Relaxed structures from a DFT study of TiCl4 adsorbed on Al-terminated Al3Ti(110) precovered with 7.1 CH3 per nm²

They can include metastable forms and reference structures, such as a clean host or a free molecule. Learned potentials proposed many of the starting structures, and made any amorphous part.

A slab (Al66C10Cl4H30Ti19, net moment 0.1 μB), relaxed in rev-vdW-DF2 with the first 48 atoms held:
129
Lattice="10.842 0 0 -2.7105 12.9145 0 0 0 30" pbc="T T F"
Al 1.355 2.152 6
Al 4.066 2.152 6
Al 6.776 2.152 6
Al 9.487 2.152 6
Al -1.355 6.457 6
Al 1.355 6.457 6
Al 4.066 6.457 6
Al 6.776 6.457 6
Al -1.355 10.762 6
Al 1.355 10.762 6
Al 4.066 10.762 6
Al 6.776 10.762 6
Al 0 0 7.355
Ti 2.711 0 7.355
Al 5.421 0 7.355
Ti 8.132 0 7.355
Ti 0 4.305 7.355
Al 2.71 4.305 7.355
Ti 5.421 4.305 7.355
Al 8.132 4.305 7.355
Al 0 8.61 7.355
Ti 2.711 8.61 7.355
Al 5.421 8.61 7.355
Ti 8.131 8.61 7.355
Al 1.355 2.152 8.71
Al 4.066 2.152 8.71
Al 6.776 2.152 8.71
Al 9.487 2.152 8.71
Al -1.355 6.457 8.71
Al 1.355 6.457 8.71
Al 4.066 6.457 8.71
Al 6.776 6.457 8.71
Al -1.355 10.762 8.71
Al 1.355 10.762 8.71
Al 4.066 10.762 8.71
Al 6.776 10.762 8.71
Ti 0 0 10.066
Al 2.711 0 10.066
Ti 5.421 0 10.066
Al 8.132 0 10.066
Al 0 4.305 10.066
Ti 2.71 4.305 10.066
Al 5.421 4.305 10.066
Ti 8.132 4.305 10.066
Ti 0 8.61 10.066
Al 2.711 8.61 10.066
Ti 5.421 8.61 10.066
Al 8.131 8.61 10.066
Al 9.481 2.157 11.281
Al 1.374 6.463 11.325
Al 1.361 10.759 11.278
Al 4.082 2.136 11.431
Al 9.479 6.449 11.441
Al -1.329 10.742 11.434
Al 6.77 10.782 11.417
Al 1.346 2.123 11.452
Al 6.794 2.19 11.466
Al 4.043 6.428 11.45
Al 6.734 6.496 11.464
Al 4.044 10.765 11.458
Ti 8.15 0.013 12.719
Ti -0.01 4.285 12.711
Ti 8.15 8.671 12.726
Ti 0.012 12.861 12.697
Ti 2.687 8.599 12.771
Al 5.458 0.046 12.904
Al 2.68 4.148 12.909
Ti 5.393 4.317 12.863
Al -0.012 8.564 12.91
Al -2.679 12.833 12.941
Al 8.116 4.409 13.002
Al 5.42 8.683 12.951
Al 9.493 2.142 13.838
Al 1.357 10.794 13.83
Al 1.356 6.356 13.895
Al 4.062 6.428 14.096
Al 4.036 1.986 14.204
Al 6.876 6.667 14.206
Al 6.791 10.787 14.238
Al 1.3 2.105 14.273
Al 6.842 2.14 14.267
Al -1.272 6.455 14.284
Al -1.293 10.673 14.293
Al 4.026 10.835 14.278
H 2.498 8.589 15.107
H 5.277 4.181 15.209
C 2.555 7.491 15.304
C 4.577 5.011 15.461
H 3.644 4.545 15.814
H 1.648 7.266 15.908
H 3.37 7.354 16.041
C 4.154 1.429 16.146
C 6.705 7.317 16.109
C 7.27 2.422 16.223
C -0.834 10.417 16.239
C 6.87 11.399 16.165
H 5.07 0.846 16.318
C 0.939 2.16 16.254
H 8.188 3.026 16.329
H 5.057 5.533 16.302
C -1.069 6.271 16.283
H 5.73 7.798 16.289
H 7.477 8.09 16.258
H 0.097 9.833 16.338
C 3.666 10.812 16.265
H 3.297 0.778 16.373
H 7.831 11.885 16.382
H 6.075 12.135 16.352
H 0.015 2.712 16.487
H 2.621 10.569 16.518
H -0.119 5.784 16.554
H 0.837 1.138 16.655
H 7.446 1.458 16.726
H 8.966 5.632 16.674
H -0.676 11.381 16.749
H 3.888 11.797 16.702
H 4.144 2.276 16.848
H 1.764 2.655 16.787
H 6.463 2.947 16.756
H -1.122 7.244 16.797
H -1.625 9.867 16.773
H 4.308 10.07 16.769
H 6.856 6.538 16.871
H 6.742 10.559 16.865
Cl 2.149 5.121 18.34
Cl 1.047 8.479 18.805
Cl 4.516 7.699 19.006
Ti 2.496 6.976 19.476
Cl 2.287 6.603 21.618

A slab (Al66C10Cl4H30Ti19), relaxed in rev-vdW-DF2 with the first 48 atoms held:
129
Lattice="10.842 0 0 -2.7105 12.9145 0 0 0 30" pbc="T T F"
Al 1.355 2.152 6
Al 4.066 2.152 6
Al 6.776 2.152 6
Al 9.487 2.152 6
Al -1.355 6.457 6
Al 1.355 6.457 6
Al 4.066 6.457 6
Al 6.776 6.457 6
Al -1.355 10.762 6
Al 1.355 10.762 6
Al 4.066 10.762 6
Al 6.776 10.762 6
Al 0 0 7.355
Ti 2.711 0 7.355
Al 5.421 0 7.355
Ti 8.132 0 7.355
Ti 0 4.305 7.355
Al 2.71 4.305 7.355
Ti 5.421 4.305 7.355
Al 8.132 4.305 7.355
Al 0 8.61 7.355
Ti 2.711 8.61 7.355
Al 5.421 8.61 7.355
Ti 8.131 8.61 7.355
Al 1.355 2.152 8.71
Al 4.066 2.152 8.71
Al 6.776 2.152 8.71
Al 9.487 2.152 8.71
Al -1.355 6.457 8.71
Al 1.355 6.457 8.71
Al 4.066 6.457 8.71
Al 6.776 6.457 8.71
Al -1.355 10.762 8.71
Al 1.355 10.762 8.71
Al 4.066 10.762 8.71
Al 6.776 10.762 8.71
Ti 0 0 10.066
Al 2.711 0 10.066
Ti 5.421 0 10.066
Al 8.132 0 10.066
Al 0 4.305 10.066
Ti 2.71 4.305 10.066
Al 5.421 4.305 10.066
Ti 8.132 4.305 10.066
Ti 0 8.61 10.066
Al 2.711 8.61 10.066
Ti 5.421 8.61 10.066
Al 8.131 8.61 10.066
Al 9.477 2.159 11.283
Al 1.365 10.757 11.283
Al 4.078 2.138 11.437
Al 1.363 6.445 11.422
Al 4.073 6.421 11.374
Al 9.471 6.437 11.425
Al -1.322 10.743 11.438
Al 4.061 10.773 11.45
Al 6.785 10.797 11.418
Al 1.346 2.129 11.456
Al 6.785 2.185 11.465
Al 6.745 6.497 11.46
Ti 8.155 0.021 12.722
Ti -0.023 4.29 12.707
Ti 2.723 8.592 12.711
Ti 8.164 8.668 12.736
Ti 0.022 12.862 12.717
Ti 5.393 4.329 12.845
Al 5.465 0.031 12.928
Al 2.662 4.211 12.904
Al 8.098 4.368 12.95
Al 0.013 8.526 12.943
Al 5.439 8.713 12.925
Al -2.67 12.849 12.948
Al 9.488 2.145 13.845
Al 1.375 10.75 13.844
Al 4.075 6.519 13.993
Al 4.046 2.027 14.178
Al -1.307 6.381 14.219
Al 1.394 6.471 14.219
Al 6.856 6.657 14.181
Al 6.794 10.796 14.225
Al 1.29 2.183 14.285
Al 6.836 2.166 14.28
Al -1.286 10.665 14.297
Al 4.023 10.749 14.269
H 5.213 4.268 15.126
C 4.509 5.104 15.392
H 3.58 4.63 15.737
C 6.639 7.399 16.048
C 4.128 1.413 16.104
C 6.859 11.478 16.13
C 7.234 2.375 16.247
H 4.99 5.607 16.243
C 9.398 5.833 16.161
C 1.655 6.715 16.205
H 5.667 7.905 16.163
H 7.429 8.154 16.197
H 3.262 0.768 16.313
H 5.036 0.816 16.266
C 0.981 2.257 16.273
H 8.469 5.271 16.336
C -0.875 10.405 16.255
C 3.698 10.62 16.255
H 7.786 12.044 16.3
H 6.012 12.155 16.313
H 8.201 2.881 16.401
H -0.599 5.173 16.403
H 2.613 7.202 16.441
H 0.053 9.82 16.374
H 0.004 2.708 16.512
H 2.761 10.088 16.483
H 0.851 7.356 16.6
H 1.006 1.25 16.718
H 7.294 1.391 16.739
H 1.614 5.751 16.737
H 4.518 10.073 16.745
H 3.64 11.623 16.706
H 4.124 2.247 16.821
H 1.756 2.865 16.765
H 6.462 2.97 16.761
H 6.74 6.644 16.842
H 9.419 6.695 16.845
H -1.683 9.859 16.765
H -0.73 11.369 16.77
H 6.815 10.655 16.86
Cl 3.578 4.286 18.887
Cl 4.225 7.8 18.975
Ti 3.135 6.162 19.937
Cl 0.986 6.55 19.889
Cl 3.794 5.988 22.009

A slab (Al66C10Cl4H30Ti19), relaxed in rev-vdW-DF2 with the first 48 atoms held:
129
Lattice="10.842 0 0 -2.7105 12.9145 0 0 0 30" pbc="T T F"
Al 1.355 2.152 6
Al 4.066 2.152 6
Al 6.776 2.152 6
Al 9.487 2.152 6
Al -1.355 6.457 6
Al 1.355 6.457 6
Al 4.066 6.457 6
Al 6.776 6.457 6
Al -1.355 10.762 6
Al 1.355 10.762 6
Al 4.066 10.762 6
Al 6.776 10.762 6
Al 0 0 7.355
Ti 2.711 0 7.355
Al 5.421 0 7.355
Ti 8.132 0 7.355
Ti 0 4.305 7.355
Al 2.71 4.305 7.355
Ti 5.421 4.305 7.355
Al 8.132 4.305 7.355
Al 0 8.61 7.355
Ti 2.711 8.61 7.355
Al 5.421 8.61 7.355
Ti 8.131 8.61 7.355
Al 1.355 2.152 8.71
Al 4.066 2.152 8.71
Al 6.776 2.152 8.71
Al 9.487 2.152 8.71
Al -1.355 6.457 8.71
Al 1.355 6.457 8.71
Al 4.066 6.457 8.71
Al 6.776 6.457 8.71
Al -1.355 10.762 8.71
Al 1.355 10.762 8.71
Al 4.066 10.762 8.71
Al 6.776 10.762 8.71
Ti 0 0 10.066
Al 2.711 0 10.066
Ti 5.421 0 10.066
Al 8.132 0 10.066
Al 0 4.305 10.066
Ti 2.71 4.305 10.066
Al 5.421 4.305 10.066
Ti 8.132 4.305 10.066
Ti 0 8.61 10.066
Al 2.711 8.61 10.066
Ti 5.421 8.61 10.066
Al 8.131 8.61 10.066
Al 4.084 2.18 11.348
Al 1.361 2.173 11.432
Al 9.486 2.154 11.426
Al 6.789 6.427 11.389
Al 9.487 6.43 11.365
Al 1.331 6.486 11.39
Al 4.082 10.737 11.431
Al -1.372 10.776 11.351
Al 1.361 10.783 11.408
Al 6.774 10.768 11.421
Al 6.773 2.125 11.456
Al 4.059 6.446 11.455
Ti 2.72 0.034 12.676
Ti 5.418 4.245 12.825
Ti 0.015 4.328 12.773
Al 2.707 4.37 12.824
Ti 2.647 8.589 12.8
Al -0.041 8.723 12.822
Al 2.763 12.872 12.847
Ti 5.481 12.85 12.801
Al 0.045 0.04 12.861
Al 8.122 4.232 12.906
Al 5.36 8.588 12.938
Ti 8.126 8.561 12.871
Al 4.08 2.02 13.949
Al 1.392 6.437 13.994
Al -1.349 6.473 13.957
Al 6.807 6.383 14.097
Al 6.781 10.622 14.072
Al -1.383 10.724 14.071
Al 1.287 10.925 14.12
Al 6.837 1.948 14.238
Al 9.527 2.196 14.181
Al 4.135 6.457 14.243
Al 3.992 10.699 14.176
Al 1.407 1.965 14.251
H 0.087 4.199 14.931
H 2.496 8.779 14.969
H 5.144 4.291 15.059
H 5.719 12.91 15.096
C -0.022 5.289 15.174
C 1.683 8.044 15.194
C 4.352 3.52 15.269
H 0.77 8.591 15.447
C 6.466 12.124 15.377
H 3.426 4.052 15.509
H 7.402 12.635 15.631
H -0.909 5.345 15.833
H 0.798 5.508 15.89
Ti 8.285 8.42 15.946
C 1.207 11.634 16.007
H 2.047 7.573 16.118
H 0.38 12.352 16.089
C 6.467 1.536 16.183
C 9.355 2.576 16.169
H 4.713 3.037 16.186
C 3.979 10.457 16.165
H 2.144 12.162 16.207
H 5.461 1.123 16.341
C 1.676 1.956 16.253
H 8.543 3.296 16.348
Cl 7.461 5.983 16.273
C 4.071 6.468 16.266
H 6.056 11.659 16.284
H 4.83 9.833 16.45
Cl -1.671 10.671 16.356
H 7.183 0.781 16.535
H 2.678 1.586 16.518
H 3.07 9.955 16.517
H -0.567 3.014 16.571
H 4.134 7.501 16.64
H 0.943 1.278 16.718
H 9.142 1.667 16.745
H 1.558 2.949 16.717
H 4.927 5.917 16.674
H 3.167 6.001 16.692
H 4.056 11.412 16.702
H 6.578 2.421 16.828
H 1.066 10.854 16.768
Cl -0.815 7.704 17.209
Cl 6.657 8.877 17.398

A slab (Al66C10Cl4H30Ti19), relaxed in rev-vdW-DF2 with the first 48 atoms held:
129
Lattice="10.842 0 0 -2.7105 12.9145 0 0 0 30" pbc="T T F"
Al 1.355 2.152 6
Al 4.066 2.152 6
Al 6.776 2.152 6
Al 9.487 2.152 6
Al -1.355 6.457 6
Al 1.355 6.457 6
Al 4.066 6.457 6
Al 6.776 6.457 6
Al -1.355 10.762 6
Al 1.355 10.762 6
Al 4.066 10.762 6
Al 6.776 10.762 6
Al 0 0 7.355
Ti 2.711 0 7.355
Al 5.421 0 7.355
Ti 8.132 0 7.355
Ti 0 4.305 7.355
Al 2.71 4.305 7.355
Ti 5.421 4.305 7.355
Al 8.132 4.305 7.355
Al 0 8.61 7.355
Ti 2.711 8.61 7.355
Al 5.421 8.61 7.355
Ti 8.131 8.61 7.355
Al 1.355 2.152 8.71
Al 4.066 2.152 8.71
Al 6.776 2.152 8.71
Al 9.487 2.152 8.71
Al -1.355 6.457 8.71
Al 1.355 6.457 8.71
Al 4.066 6.457 8.71
Al 6.776 6.457 8.71
Al -1.355 10.762 8.71
Al 1.355 10.762 8.71
Al 4.066 10.762 8.71
Al 6.776 10.762 8.71
Ti 0 0 10.066
Al 2.711 0 10.066
Ti 5.421 0 10.066
Al 8.132 0 10.066
Al 0 4.305 10.066
Ti 2.71 4.305 10.066
Al 5.421 4.305 10.066
Ti 8.132 4.305 10.066
Ti 0 8.61 10.066
Al 2.711 8.61 10.066
Ti 5.421 8.61 10.066
Al 8.131 8.61 10.066
Al 9.477 2.158 11.281
Al 1.365 10.757 11.283
Al 1.345 2.131 11.446
Al 4.077 2.141 11.436
Al 1.363 6.446 11.425
Al 4.073 6.421 11.376
Al 9.472 6.437 11.424
Al -1.323 10.743 11.438
Al 6.785 10.796 11.418
Al 6.785 2.185 11.465
Al 6.746 6.496 11.461
Al 4.061 10.773 11.45
Ti 8.155 0.02 12.72
Ti -0.023 4.293 12.707
Ti 2.724 8.592 12.713
Ti 8.164 8.668 12.736
Ti 0.022 12.865 12.715
Ti 5.393 4.328 12.844
Al 5.465 0.032 12.929
Al 2.663 4.219 12.899
Al 0.013 8.526 12.947
Al 5.439 8.713 12.929
Al -2.671 12.846 12.943
Al 8.098 4.37 12.952
Al 9.486 2.143 13.842
Al 1.376 10.75 13.844
Al 4.075 6.515 13.997
Al 4.049 2.025 14.182
Al 1.299 2.172 14.243
Al -1.309 6.385 14.218
Al 1.395 6.481 14.239
Al 6.854 6.668 14.191
Al 6.795 10.798 14.229
Al 6.835 2.168 14.28
Al -1.286 10.669 14.298
Al 4.024 10.754 14.272
H 5.199 4.27 15.142
C 4.492 5.102 15.406
H 3.559 4.627 15.742
C 4.113 1.435 16.117
C 6.627 7.386 16.068
C 6.865 11.48 16.134
C 0.966 2.27 16.221
C 7.23 2.369 16.247
C 9.391 5.822 16.156
C 1.649 6.728 16.23
H 5.651 7.883 16.189
H 7.411 8.145 16.223
H 3.243 0.797 16.327
H 5.017 0.835 16.293
H 8.468 5.247 16.322
H 4.966 5.606 16.261
C -0.868 10.422 16.256
C 3.705 10.634 16.259
H 7.796 12.04 16.307
H 6.025 12.165 16.316
H 8.207 2.853 16.409
H -0.6 5.17 16.399
H 0.062 9.841 16.377
H 0.023 2.789 16.453
H 2.602 7.229 16.462
H 2.743 10.15 16.491
H 0.837 7.362 16.618
H 0.915 1.257 16.652
H 7.267 1.383 16.736
H 1.779 2.816 16.724
H 4.499 10.045 16.742
H 3.7 11.637 16.715
H 4.108 2.276 16.828
H 6.467 2.978 16.758
H 1.621 5.769 16.771
H 9.398 6.678 16.846
H -1.674 9.874 16.77
H -0.728 11.389 16.766
H 6.738 6.622 16.852
H 6.814 10.66 16.867
Cl 9.55 1.308 19.086
Cl 2.189 0.527 19.395
Cl 1.099 3.957 19.518
Ti 0.595 1.887 20.029
Cl 0.37 1.74 22.194

A slab (Al66C10Cl4H30Ti19), relaxed in rev-vdW-DF2 with the first 48 atoms held:
129
Lattice="10.842 0 0 -2.7105 12.9145 0 0 0 30" pbc="T T F"
Al 1.355 2.152 6
Al 4.066 2.152 6
Al 6.776 2.152 6
Al 9.487 2.152 6
Al -1.355 6.457 6
Al 1.355 6.457 6
Al 4.066 6.457 6
Al 6.776 6.457 6
Al -1.355 10.762 6
Al 1.355 10.762 6
Al 4.066 10.762 6
Al 6.776 10.762 6
Al 0 0 7.355
Ti 2.711 0 7.355
Al 5.421 0 7.355
Ti 8.132 0 7.355
Ti 0 4.305 7.355
Al 2.71 4.305 7.355
Ti 5.421 4.305 7.355
Al 8.132 4.305 7.355
Al 0 8.61 7.355
Ti 2.711 8.61 7.355
Al 5.421 8.61 7.355
Ti 8.131 8.61 7.355
Al 1.355 2.152 8.71
Al 4.066 2.152 8.71
Al 6.776 2.152 8.71
Al 9.487 2.152 8.71
Al -1.355 6.457 8.71
Al 1.355 6.457 8.71
Al 4.066 6.457 8.71
Al 6.776 6.457 8.71
Al -1.355 10.762 8.71
Al 1.355 10.762 8.71
Al 4.066 10.762 8.71
Al 6.776 10.762 8.71
Ti 0 0 10.066
Al 2.711 0 10.066
Ti 5.421 0 10.066
Al 8.132 0 10.066
Al 0 4.305 10.066
Ti 2.71 4.305 10.066
Al 5.421 4.305 10.066
Ti 8.132 4.305 10.066
Ti 0 8.61 10.066
Al 2.711 8.61 10.066
Ti 5.421 8.61 10.066
Al 8.131 8.61 10.066
Al 4.084 2.181 11.347
Al 1.362 2.172 11.432
Al 9.487 2.154 11.426
Al 6.789 6.426 11.388
Al 9.486 6.429 11.365
Al 1.331 6.486 11.391
Al 4.082 10.739 11.432
Al -1.372 10.776 11.351
Al 1.36 10.784 11.405
Al 6.774 10.769 11.422
Al 6.773 2.125 11.457
Al 4.059 6.447 11.455
Ti 2.721 0.035 12.679
Ti 5.419 4.246 12.824
Ti 0.016 4.328 12.772
Al 2.708 4.37 12.824
Ti 2.646 8.59 12.8
Al -0.042 8.72 12.82
Al 2.763 12.873 12.847
Ti 5.481 12.851 12.801
Al 0.046 0.04 12.863
Al 8.123 4.231 12.905
Al 5.359 8.59 12.94
Ti 8.125 8.559 12.87
Al 4.083 2.024 13.947
Al 1.392 6.439 13.998
Al -1.348 6.473 13.956
Al 6.807 6.383 14.095
Al 6.78 10.621 14.074
Al -1.386 10.717 14.071
Al 1.287 10.912 14.107
Al 6.838 1.945 14.241
Al 1.409 1.972 14.249
Al 9.528 2.195 14.182
Al 4.134 6.457 14.243
Al 3.992 10.698 14.18
H 0.087 4.199 14.93
H 2.493 8.777 14.978
H 5.147 4.294 15.057
H 5.718 12.908 15.099
C -0.024 5.289 15.174
C 1.68 8.043 15.202
C 4.357 3.522 15.268
C 6.463 12.121 15.381
H 3.43 4.054 15.51
H 0.766 8.589 15.453
H 7.4 12.631 15.636
H -0.912 5.342 15.832
H 0.795 5.509 15.89
Ti 8.278 8.414 15.943
C 1.19 11.654 15.981
H 0.36 12.37 16.05
H 2.041 7.569 16.126
C 6.473 1.542 16.188
C 9.359 2.576 16.169
H 4.72 3.04 16.185
C 3.96 10.478 16.172
H 2.125 12.189 16.174
C 1.681 1.965 16.251
H 8.548 3.295 16.35
Cl 7.458 5.979 16.271
C 4.07 6.469 16.266
H 6.051 11.656 16.287
H 5.467 1.129 16.351
Cl -1.674 10.665 16.356
H 7.19 0.788 16.542
H 2.683 1.599 16.517
H 4.81 9.859 16.472
H 3.05 9.979 16.521
H -0.562 3.013 16.571
H 4.13 7.503 16.638
H 0.949 1.286 16.717
H 9.148 1.667 16.746
H 1.559 2.958 16.713
H 4.929 5.922 16.674
H 3.169 6 16.692
H 4.032 11.441 16.697
H 6.585 2.429 16.829
H 1.05 10.885 16.754
Cl -0.825 7.7 17.211
Cl 6.641 8.876 17.383

A slab (Al66C10Cl4H30Ti19), relaxed in rev-vdW-DF2 with the first 48 atoms held:
129
Lattice="10.842 0 0 -2.7105 12.9145 0 0 0 30" pbc="T T F"
Al 1.355 2.152 6
Al 4.066 2.152 6
Al 6.776 2.152 6
Al 9.487 2.152 6
Al -1.355 6.457 6
Al 1.355 6.457 6
Al 4.066 6.457 6
Al 6.776 6.457 6
Al -1.355 10.762 6
Al 1.355 10.762 6
Al 4.066 10.762 6
Al 6.776 10.762 6
Al 0 0 7.355
Ti 2.71 0 7.355
Al 5.421 0 7.355
Ti 8.132 0 7.355
Ti 0 4.305 7.355
Al 2.71 4.305 7.355
Ti 5.421 4.305 7.355
Al 8.132 4.305 7.355
Al 0 8.61 7.355
Ti 2.71 8.61 7.355
Al 5.421 8.61 7.355
Ti 8.132 8.61 7.355
Al 1.355 2.152 8.71
Al 4.066 2.152 8.71
Al 6.776 2.152 8.71
Al 9.487 2.152 8.71
Al -1.355 6.457 8.71
Al 1.355 6.457 8.71
Al 4.066 6.457 8.71
Al 6.776 6.457 8.71
Al -1.355 10.762 8.71
Al 1.355 10.762 8.71
Al 4.066 10.762 8.71
Al 6.776 10.762 8.71
Ti 0 0 10.066
Al 2.71 0 10.066
Ti 5.421 0 10.066
Al 8.132 0 10.066
Al 0 4.305 10.066
Ti 2.71 4.305 10.066
Al 5.421 4.305 10.066
Ti 8.132 4.305 10.066
Ti 0 8.61 10.066
Al 2.71 8.61 10.066
Ti 5.421 8.61 10.066
Al 8.132 8.61 10.066
Al 9.478 2.159 11.281
Al 1.364 10.757 11.283
Al 4.078 2.139 11.438
Al 1.363 6.446 11.42
Al 4.073 6.421 11.376
Al 9.471 6.437 11.424
Al -1.323 10.743 11.439
Al 4.06 10.773 11.45
Al 6.785 10.796 11.417
Al 1.346 2.129 11.455
Al 6.785 2.185 11.465
Al 6.746 6.497 11.457
Ti 8.154 0.02 12.722
Ti -0.022 4.289 12.707
Ti 2.722 8.594 12.711
Ti 8.162 8.668 12.737
Ti 0.021 12.864 12.717
Ti 5.394 4.327 12.845
Al 5.464 0.034 12.932
Al 2.664 4.21 12.908
Al 8.099 4.367 12.948
Al 0.012 8.528 12.941
Al 5.437 8.711 12.926
Al -2.671 12.847 12.946
Al 9.487 2.144 13.843
Al 1.373 10.752 13.844
Al 4.075 6.516 13.996
Al 4.045 2.029 14.186
Al -1.307 6.378 14.217
Al 1.393 6.471 14.21
Al 6.855 6.65 14.175
Al 6.791 10.797 14.225
Al 1.291 2.172 14.281
Al 6.835 2.168 14.281
Al -1.288 10.666 14.299
Al 4.022 10.749 14.269
H 5.208 4.284 15.155
C 4.502 5.118 15.414
H 3.571 4.645 15.756
C 6.655 7.404 16.04
C 4.123 1.448 16.123
C 6.854 11.472 16.133
C 7.246 2.373 16.246
C 9.404 5.825 16.157
C 1.646 6.743 16.194
H 5.687 7.918 16.155
H 7.451 8.153 16.182
H 3.26 0.804 16.341
H 5.034 0.858 16.298
C 0.957 2.236 16.265
H 8.474 5.265 16.333
H 4.976 5.629 16.265
C -0.877 10.406 16.257
C 3.688 10.612 16.253
H 7.779 12.041 16.304
H 6.004 12.145 16.319
H 8.216 2.874 16.396
H -0.594 5.16 16.393
H 2.605 7.231 16.427
H 0.052 9.823 16.376
H -0.029 2.668 16.5
H 2.76 10.061 16.474
H 0.842 7.393 16.573
H 0.999 1.228 16.708
H 7.304 1.387 16.736
H 1.598 5.788 16.739
H 4.515 10.082 16.749
H 3.606 11.614 16.704
H 4.115 2.295 16.826
H 1.717 2.859 16.764
H 6.479 2.971 16.764
H 6.754 6.651 16.836
H 9.431 6.684 16.845
H -1.684 9.857 16.766
H -0.736 11.37 16.772
H 6.813 10.646 16.86
Cl 3.203 4.336 18.948
Cl 4.272 7.748 18.943
Cl 0.885 6.941 19.823
Ti 2.968 6.287 19.926
Cl 3.559 6.105 22.017

A slab (Al66C10Cl4H30Ti19, net moment 0.4 μB), relaxed in rev-vdW-DF2 with the first 48 atoms held:
129
Lattice="10.842 0 0 -2.7105 12.9145 0 0 0 25" pbc="T T F"
Al 1.355 2.152 6
Al 4.066 2.152 6
Al 6.776 2.152 6
Al 9.487 2.152 6
Al -1.355 6.457 6
Al 1.355 6.457 6
Al 4.066 6.457 6
Al 6.776 6.457 6
Al -1.355 10.762 6
Al 1.355 10.762 6
Al 4.066 10.762 6
Al 6.776 10.762 6
Al 0 0 7.355
Ti 2.711 0 7.355
Al 5.421 0 7.355
Ti 8.132 0 7.355
Ti 0 4.305 7.355
Al 2.71 4.305 7.355
Ti 5.421 4.305 7.355
Al 8.132 4.305 7.355
Al 0 8.61 7.355
Ti 2.711 8.61 7.355
Al 5.421 8.61 7.355
Ti 8.131 8.61 7.355
Al 1.355 2.152 8.71
Al 4.066 2.152 8.71
Al 6.776 2.152 8.71
Al 9.487 2.152 8.71
Al -1.355 6.457 8.71
Al 1.355 6.457 8.71
Al 4.066 6.457 8.71
Al 6.776 6.457 8.71
Al -1.355 10.762 8.71
Al 1.355 10.762 8.71
Al 4.066 10.762 8.71
Al 6.776 10.762 8.71
Ti 0 0 10.066
Al 2.711 0 10.066
Ti 5.421 0 10.066
Al 8.132 0 10.066
Al 0 4.305 10.066
Ti 2.71 4.305 10.066
Al 5.421 4.305 10.066
Ti 8.132 4.305 10.066
Ti 0 8.61 10.066
Al 2.711 8.61 10.066
Ti 5.421 8.61 10.066
Al 8.131 8.61 10.066
Al -1.362 10.761 11.327
Al 1.361 2.171 11.44
Al 4.075 2.178 11.354
Al 9.492 2.168 11.426
Al -1.349 6.432 11.373
Al 6.784 6.437 11.385
Al 1.338 6.491 11.406
Al 4.068 10.727 11.424
Al 1.35 10.764 11.43
Al 6.78 10.76 11.441
Al 6.758 2.128 11.455
Al 4.063 6.456 11.478
Ti 2.704 0.011 12.683
Ti 5.446 12.882 12.698
Ti 5.413 4.237 12.837
Ti 0.003 4.317 12.792
Al 2.694 4.374 12.841
Ti 2.67 8.615 12.808
Ti 8.128 8.569 12.781
Al -0.033 8.681 12.816
Al 0.011 0.022 12.904
Al 8.117 4.196 12.94
Al 2.736 12.838 12.852
Al 5.411 8.635 12.998
Al 4.072 2.01 13.952
Al 1.378 6.452 14.027
Al 9.47 6.496 13.973
Al -1.372 10.69 13.992
Al 6.826 6.381 14.097
Al 1.404 1.98 14.245
Al 9.509 2.073 14.222
Al 4.06 10.739 14.221
Al 6.809 10.827 14.216
Al 1.289 10.936 14.205
Al 6.845 1.828 14.257
Al 4.147 6.481 14.26
H 0.046 4.166 14.895
H 5.199 4.28 15.044
H 2.349 8.759 15.122
C -0.096 5.252 15.175
C 4.422 3.499 15.27
C 1.595 7.968 15.342
H 3.504 4.024 15.551
H 0.639 8.46 15.554
H -0.981 5.221 15.836
H 0.718 5.468 15.896
C 6.997 11.699 16.036
H 7.959 12.227 16.116
H 6.194 12.439 16.146
C 6.479 1.408 16.192
C 1.72 1.941 16.243
C 9.38 2.491 16.203
H 4.822 3.008 16.168
C 4.21 10.354 16.194
C 1.247 11.439 16.162
C 4.069 6.461 16.282
H 1.959 7.504 16.27
H 5.464 1.017 16.351
H 8.546 3.179 16.399
Cl 7.377 5.681 16.424
Cl -1.394 9.712 16.42
H 5.078 9.706 16.381
H 2.134 12.033 16.411
H 0.354 12.053 16.357
H 7.182 0.618 16.495
H 2.715 1.539 16.484
H -0.549 2.961 16.585
H 3.319 9.834 16.569
H 0.976 1.28 16.714
H 1.637 2.933 16.716
H 4.92 5.907 16.695
H 3.164 5.983 16.688
H 4.118 7.49 16.67
H 9.211 1.573 16.78
H 1.218 10.568 16.832
H 4.338 11.271 16.786
H 6.63 2.264 16.866
H 6.922 10.972 16.855
Ti 8.416 7.741 17.013
Cl -0.776 6.854 18.2
Cl 6.758 8.503 18.249
